Calculated properties

With PBEsol on HSE06 geometries, we obtain for Au on Si's site next to B on Si's site in diamond cubic Si (Fd-3m) (charge 0, spin 1, about C1 symmetry) (remark: the ground state is unsure) a total spin population on the Au atoms of 0.26 electrons, a total spin population on the B atoms of 0.24 electrons and a total spin population on the Si atoms of 1.49 electrons.